Computed values

## tetragonal MnGaSi (I4/mmm)
PBEsol results
cell volume per atom: 13.2 Å3/atom